Computed values

We ran DFT-r2SCAN on a F_i center in α-quartz silica (total magnetic moment 0 μB for q = +1 and 1 μB for q = 0, metastable configuration at q = 0) (remark: the same atoms are lower as another defect; from an extrapolated curve; such values missed their lab check) and found that its E_rel (q = +1, from the q = 0 geometry) is 1.32 eV and its S_HR in charge state +1, from the geometry of charge state 0 is 20.
We ran DFT-HSE06 on a nearest-neighbor H_i–B_C pair in 4H-silicon carbide (k configuration on the C sublattice, M(q = -1) = 1 μ_B, M(q = -2) = 0 μ_B) (remark: one charge is never the lowest (negative U); the pair isn't bound at some charges; such values missed their lab check) and found that its E_rel (q = -1, from the q = -2 geometry) is 0.98 eV.